Crystal  System  Theory  Remark  d(C–H) at the transition state for the bond being cleaved [angstrom]  Modulus of the imaginary harmonic frequency of the transition structure on a rigid slab [cm-1]  Bader charge on the adsorbate in the transition state (net) [e]  Zero-point energy contribution to the forward activation barrier [eV]
Ir(acac)3* ⟶ Ir(CH3C(O)CC(CH3)O)(acac)2* + H* over Ir(211) at a precoverage of 2.2 Si nm⁻²  1.82 nm² cell, acac: acetylacetonate  rev-vdW-DF2  the barrier may be far too high, as the path may not begin at the reactant's lowest pose  1.40  668  -0.80  -0.18